| Crystal | Symmetry | Case | Functional | D(E) averaged from about 0.4 eV below to about 0.4 eV above EF [states/eV per atom] |
|---|---|---|---|---|
| Li3Ti8O16 | P-4m2, no. 115 | [001] axis strained uniaxially by +1.5% | optB88-vdW | 0.291 |